CuCd2AlS4 (space group I-4); r²SCAN+rVV10; dn_avg/dP: -1.26 10⁻³ per GPa; maximum stress-optic constant C: 31.25 per TPa; max. AOFM for longitudinal acoustic waves: 8.32 10⁻¹⁵ s³/kg; largest Brillouin scattering figure of merit n⁷p²/ρv: 112 10⁻⁹ m² s/kg
CaBi4O9 (space group Cmc21); r²SCAN+rVV10; dn_avg/dP: -5.39 10⁻³ per GPa; maximum stress-optic constant C: 8.50 per TPa; max. AOFM for longitudinal acoustic waves: 11.26 10⁻¹⁵ s³/kg; largest Brillouin scattering figure of merit n⁷p²/ρv: 446.7 10⁻⁹ m² s/kg
Ruddlesden-Popper Ba2ZrO4 (space group I4/mmm); r2SCAN meta-GGA; dn_avg/dP: 2.03 10⁻³ per GPa; maximum stress-optic constant C: 5.16 per TPa; max. AOFM for longitudinal acoustic waves: 2.03 10⁻¹⁵ s³/kg; largest Brillouin scattering figure of merit n⁷p²/ρv: 48.6 10⁻⁹ m² s/kg
zinc-blende ZnSe; r²SCAN+rVV10; dn_avg/dP: -2.91 10⁻³ per GPa; maximum stress-optic constant C: 22.01 per TPa; max. AOFM for longitudinal acoustic waves: 6.08 10⁻¹⁵ s³/kg; largest Brillouin scattering figure of merit n⁷p²/ρv: 21.6 10⁻⁹ m² s/kg
ordered In0.75Ga0.25P (space group I-42m); r²SCAN+rVV10; dn_avg/dP: -17.01 10⁻³ per GPa; maximum stress-optic constant C: 23.19 per TPa; max. AOFM for longitudinal acoustic waves: 37.37 10⁻¹⁵ s³/kg; largest Brillouin scattering figure of merit n⁷p²/ρv: 453 10⁻⁹ m² s/kg
InGeTe3 (space group R-3); r²SCAN+rVV10; dn_avg/dP: 146.14 10⁻³ per GPa; maximum stress-optic constant C: 208.49 per TPa; max. AOFM for longitudinal acoustic waves: 4488 10⁻¹⁵ s³/kg; largest Brillouin scattering figure of merit n⁷p²/ρv: 12099.7 10⁻⁹ m² s/kg
chalcopyrite CuBSe2; r²SCAN+rVV10; dn_avg/dP: -1.18 10⁻³ per GPa; maximum stress-optic constant C: 26.68 per TPa; max. AOFM for longitudinal acoustic waves: 16.92 10⁻¹⁵ s³/kg; largest Brillouin scattering figure of merit n⁷p²/ρv: 302 10⁻⁹ m² s/kg
Cu2MgSiS4 (space group I-42m); r²SCAN+rVV10; dn_avg/dP: 3.32 10⁻³ per GPa; maximum stress-optic constant C: 27.2 per TPa; max. AOFM for longitudinal acoustic waves: 2.84 10⁻¹⁵ s³/kg; largest Brillouin scattering figure of merit n⁷p²/ρv: 282.2 10⁻⁹ m² s/kg
Zn2GeTe4 (space group I-4); r²SCAN+rVV10; dn_avg/dP: 28.61 10⁻³ per GPa; maximum stress-optic constant C: 34.16 per TPa; max. AOFM for longitudinal acoustic waves: 71.60 10⁻¹⁵ s³/kg; largest Brillouin scattering figure of merit n⁷p²/ρv: 2230.5 10⁻⁹ m² s/kg
CaBi2Nb2O9 (space group Cmc21); r²SCAN+rVV10; dn_avg/dP: 9.21 10⁻³ per GPa; maximum stress-optic constant C: 8.55 per TPa; max. AOFM for longitudinal acoustic waves: 11.18 10⁻¹⁵ s³/kg; largest Brillouin scattering figure of merit n⁷p²/ρv: 630 10⁻⁹ m² s/kg
MgBe2Te3 (space group Cmc2_1); r²SCAN+rVV10; dn_avg/dP: 6.25 10⁻³ per GPa; maximum stress-optic constant C: 13.5 per TPa; max. AOFM for longitudinal acoustic waves: 3.17 10⁻¹⁵ s³/kg; largest Brillouin scattering figure of merit n⁷p²/ρv: 173.5 10⁻⁹ m² s/kg
MgSc2O4 (space group Imma); r²SCAN+rVV10; dn_avg/dP: 0.18 10⁻³ per GPa; maximum stress-optic constant C: 4.90 per TPa; max. AOFM for longitudinal acoustic waves: 0.10 10⁻¹⁵ s³/kg; largest Brillouin scattering figure of merit n⁷p²/ρv: 10.2 10⁻⁹ m² s/kg